crystal  system  method  remark  result
formation of GeF(OH)3 and SnH4 from HF and Ge(OH)3(SnH3) in aqueous solution  undissociated molecules at 1 mol/L in pure water, no explicit solvent  DLPNO-CCSD(T)/CBS//B3LYP-D4 plus ωB97M-V/SMD solvation  checked against only a few measurements; the continuum hydrates HF too weakly  Gibbs energy of reaction at 25 °C -11.5 kJ/mol
aqueous-phase conversion of CH3COOH and Si(CH3)3(OSi(OH)3) to Si(CH3)3(OC(O)(CH3)) and Si(OH)4  undissociated molecules at 1 mol/L in pure water, no explicit solvent  PBE0-D3(BJ)/SMD//B3LYP-D4  checked against only a few measurements  Gibbs energy of reaction at 25 °C 18.1 kJ/mol
formation of Si(CH3)(OOH)(OSiH3)2 and SiH3(OH) from Si(CH3)(OSiH3)3 and H2O2 in aqueous solution  undissociated molecules at 1 mol/L in pure water, no explicit solvent  DLPNO-CCSD(T)/CBS//B3LYP-D4 plus ωB97M-V/SMD solvation  checked against only a few measurements  Gibbs energy of reaction at 25 °C 28.0 kJ/mol
formation of NH3 and SiF2(OH)(NH2) from SiF2(NH2)2 and H2O in aqueous solution  undissociated molecules at 1 mol/L in pure water, no explicit solvent  PBE0-D3(BJ)/SMD//B3LYP-D4  checked against only a few measurements  Gibbs energy of reaction at 25 °C -35.7 kJ/mol
aq. reaction forming Si(OH)4 plus AlBr(OH)2(H2O) from HBr plus Si(OH)3(OAl(OH)2(H2O))  undissociated molecules at 1 mol/L in pure water, no explicit solvent  PBE0-D3(BJ)/SMD//B3LYP-D4  checked against only a few measurements  Gibbs energy of reaction at 25 °C -23.7 kJ/mol
aq. reaction forming SiF4 plus H3PO4 from HF plus SiF3(OP(O)(OH)2)  undissociated molecules at 1 mol/L in pure water, no explicit solvent  LC-ωPBE-D3(BJ)/SMD//B3LYP-D4  checked against only a few measurements; the continuum hydrates HF too weakly  Gibbs energy of reaction at 25 °C -32.5 kJ/mol
aqueous reaction H3PO4 + In(OH)2(NHIn(OH)2(H2O))(H2O) → P(O)(OH)2(OIn(OH)2(H2O)) + In(OH)2(NH2)(H2O)  undissociated molecules at 1 mol/L in pure water, no explicit solvent  LC-ωPBE-D3(BJ)/SMD//B3LYP-D4  checked against only a few measurements  Gibbs energy of reaction at 25 °C -50.5 kJ/mol
formation of SiH2F(OH) and SbH3 from HF and SiH2(OH)(SbH2) in aqueous solution  undissociated molecules at 1 mol/L in pure water, no explicit solvent  DLPNO-CCSD(T)/CBS//B3LYP-D4 plus ωB97M-V/SMD solvation  checked against only a few measurements; the continuum hydrates HF too weakly  Gibbs energy of reaction at 25 °C -115.3 kJ/mol
aqueous reaction between Si(OH)3(OB(OH)2) and H2SO4 that yields S(O)2(OH)(OB(OH)2) plus Si(OH)4  undissociated molecules at 1 mol/L in pure water, no explicit solvent  PBE0-D3(BJ)/SMD//B3LYP-D4  checked against only a few measurements  Gibbs energy of reaction at 25 °C 14.0 kJ/mol
formation of Si(OH)2(GeH3)2 and GeH4 from H2O and Si(OH)(GeH3)3 in aqueous solution  undissociated molecules at 1 mol/L in pure water, no explicit solvent  r2SCAN-D4/SMD//B3LYP-D4  checked against only a few measurements  Gibbs energy of reaction at 25 °C -81.2 kJ/mol
formation of Si(OH)(SiH3)(OSiH3)2 and SiH4 from H2O and Si(SiH3)2(OSiH3)2 in aqueous solution  undissociated molecules at 1 mol/L in pure water, no explicit solvent  LC-ωPBE-D3(BJ)/SMD//B3LYP-D4  checked against only a few measurements  Gibbs energy of reaction at 25 °C -113.2 kJ/mol
formation of PH3 and GaCl(OH)2(H2O) from HCl and Ga(OH)2(PH2)(H2O) in aqueous solution  undissociated molecules at 1 mol/L in pure water, no explicit solvent  r2SCAN-D4/SMD//B3LYP-D4  checked against only a few measurements  Gibbs energy of reaction at 25 °C -81.9 kJ/mol
reaction Si(OH)2(CH3)2 + H3PO4 → Si(OH)(CH3)2(OP(O)(OH)2) + H2O in aqueous solution  undissociated molecules at 1 mol/L in pure water, no explicit solvent  ωB97M-V/C-PCM//B3LYP-D4  checked against only a few measurements  Gibbs energy of reaction at 25 °C -2.9 kJ/mol
the aqueous reaction NH2OH + Si(OH)(NHSiH3)3 → Si(OH)(ONH2)(NHSiH3)2 + SiH3(NH2)  undissociated molecules at 1 mol/L in pure water, no explicit solvent  ωB97M-V/C-PCM//B3LYP-D4  checked against only a few measurements  Gibbs energy of reaction at 25 °C -26.3 kJ/mol
aqueous reaction H15FSi10 (SMILES F[SiH]1[SiH]2[SiH2][SiH]3[SiH2][SiH]([SiH2]2)[SiH2][SiH]1[SiH2]3) + H2O2 → H15FOSi10 (SMILES F[SiH]1O[SiH]2[SiH2][SiH]3[SiH2][SiH]([SiH2]2)[SiH2][SiH]1[SiH2]3) + H2O  undissociated molecules at 1 mol/L in pure water, no explicit solvent  PBE0-D3(BJ)/SMD//B3LYP-D4  checked against only a few measurements  Gibbs energy of reaction at 25 °C -474.2 kJ/mol
aqueous reaction H3PO4 + Ga(OH)2(OGa(OH)2(H2O))(H2O) → P(O)(OH)2(OGa(OH)2(H2O)) + Ga(OH)3(H2O)  undissociated molecules at 1 mol/L in pure water, no explicit solvent  r2SCAN-D4/SMD//B3LYP-D4  checked against only a few measurements  Gibbs energy of reaction at 25 °C 6.3 kJ/mol
NH3(aq) + Al(OH)2(OAl(OH)2(H2O))(H2O)(aq) → Al(OH)2(NH2)(H2O)(aq) + Al(OH)3(H2O)(aq)  undissociated molecules at 1 mol/L in pure water, no explicit solvent  DLPNO-CCSD(T)/CBS//B3LYP-D4 plus ωB97M-V/SMD solvation  checked against only a few measurements  Gibbs energy of reaction at 25 °C 8.9 kJ/mol
the aqueous reaction HCl + Hf(OH)3(OHfF(OH)2) → HfFCl(OH)2 + Hf(OH)4  undissociated molecules at 1 mol/L in pure water, no explicit solvent  PBE0-D3(BJ)/SMD//B3LYP-D4  checked against only a few measurements  Gibbs energy of reaction at 25 °C -31.6 kJ/mol
the aqueous reaction H2O2 + GeF(GeH3)3 → H2O + GeF(GeH3)2(OGeH3)  undissociated molecules at 1 mol/L in pure water, no explicit solvent  ωB97M-V/SMD//B3LYP-D4  checked against only a few measurements  Gibbs energy of reaction at 25 °C -366.3 kJ/mol; electronic energy of reaction -378.4 kJ/mol
the aqueous reaction H2O2 + Si2H6 → SiH3(OOH) + SiH4  undissociated molecules at 1 mol/L in pure water, no explicit solvent  ωB97M-V/SMD//B3LYP-D4  checked against only a few measurements  Gibbs energy of reaction at 25 °C -65.2 kJ/mol; electronic energy of reaction -62.6 kJ/mol
the aqueous reaction CH3C(O)OOH + H14Si9 (SMILES [SiH2]1[SiH]2[SiH2][SiH]3[SiH2][SiH]1[SiH2][SiH]3[SiH2]2) → CH3COOH + H14OSi9 (SMILES O[Si]12[SiH2][SiH]3[SiH2][SiH]([SiH2][SiH]1[SiH2]3)[SiH2]2)  undissociated molecules at 1 mol/L in pure water, no explicit solvent  PBE0-D3(BJ)/SMD//B3LYP-D4  checked against only a few measurements  Gibbs energy of reaction at 25 °C -390.0 kJ/mol
formation of GeH3(OH) and GeCl3(OH) from HCl and GeCl2(OH)(OGeH3) in aqueous solution  undissociated molecules at 1 mol/L in pure water, no explicit solvent  DLPNO-CCSD(T)/CBS//B3LYP-D4 plus ωB97M-V/SMD solvation  checked against only a few measurements  Gibbs energy of reaction at 25 °C -17.0 kJ/mol
formation of HCl and SiH3F from HF and SiH3Cl in aqueous solution  undissociated molecules at 1 mol/L in pure water, no explicit solvent  LC-ωPBE-D3(BJ)/SMD//B3LYP-D4  checked against only a few measurements; the continuum hydrates HF too weakly  Gibbs energy of reaction at 25 °C -24.1 kJ/mol
the aqueous reaction CH3C(O)OOH + GeH2F(GeH3) → CH3COOH + GeH2F(OGeH3)  undissociated molecules at 1 mol/L in pure water, no explicit solvent  ωB97M-V/SMD//B3LYP-D4  checked against only a few measurements  Gibbs energy of reaction at 25 °C -370.2 kJ/mol; electronic energy of reaction -378.1 kJ/mol
aqueous reaction H2SO4 + Al(OH)2(NHAl(OH)2(H2O))(H2O) → S(O)2(OH)(OAl(OH)2(H2O)) + Al(OH)2(NH2)(H2O)  undissociated molecules at 1 mol/L in pure water, no explicit solvent  ωB97M-V/C-PCM//B3LYP-D4  checked against only a few measurements  Gibbs energy of reaction at 25 °C -64.2 kJ/mol
the aqueous reaction Si(OH)3(C≡CH) + H2O → C2H2 + Si(OH)4  undissociated molecules at 1 mol/L in pure water, no explicit solvent  PBE0-D3(BJ)/SMD//B3LYP-D4  checked against only a few measurements  Gibbs energy of reaction at 25 °C -60.9 kJ/mol
reaction SiF2(OSiH3)2 + H2SO4 → SiF2(OSiH3)(OS(O)2(OH)) + SiH3(OH) in aqueous solution  undissociated molecules at 1 mol/L in pure water, no explicit solvent  DLPNO-CCSD(T)/CBS//B3LYP-D4 plus ωB97M-V/SMD solvation  checked against only a few measurements  Gibbs energy of reaction at 25 °C 42.8 kJ/mol
aqueous reaction CH3COOH + Ga(OH)2(AsH2)(H2O) → Ga(OH)2(OC(O)(CH3))(H2O) + AsH3  undissociated molecules at 1 mol/L in pure water, no explicit solvent  ωB97M-V/SMD//B3LYP-D4  checked against only a few measurements  Gibbs energy of reaction at 25 °C -17.9 kJ/mol; electronic energy of reaction -18.3 kJ/mol
the aqueous reaction H2O + SiH(SiH3)2(OSiH3) → Si(OH)(SiH3)2(OSiH3) + H2  undissociated molecules at 1 mol/L in pure water, no explicit solvent  LC-ωPBE-D3(BJ)/SMD//B3LYP-D4  checked against only a few measurements  Gibbs energy of reaction at 25 °C -69.0 kJ/mol
formation of Si(OH)2(CH3)(ONH2) and SiH3(OH) from Si(OH)2(CH3)(OSiH3) and NH2OH in aqueous solution  undissociated molecules at 1 mol/L in pure water, no explicit solvent  r2SCAN-D4/SMD//B3LYP-D4  checked against only a few measurements  Gibbs energy of reaction at 25 °C 17.5 kJ/mol
the aqueous reaction H2O2 + SiH(SiH3)(OSiH3)2 → H2O + Si(OH)(SiH3)(OSiH3)2  undissociated molecules at 1 mol/L in pure water, no explicit solvent  PBE0-D3(BJ)/SMD//B3LYP-D4  checked against only a few measurements  Gibbs energy of reaction at 25 °C -441.9 kJ/mol
aq. reaction forming Ti(OH)3(NH2) plus TiF(OH)3 from HF plus Ti(OH)3(NHTi(OH)3)  undissociated molecules at 1 mol/L in pure water, no explicit solvent  LC-ωPBE-D3(BJ)/SMD//B3LYP-D4  checked against only a few measurements; the continuum hydrates HF too weakly  Gibbs energy of reaction at 25 °C -125.2 kJ/mol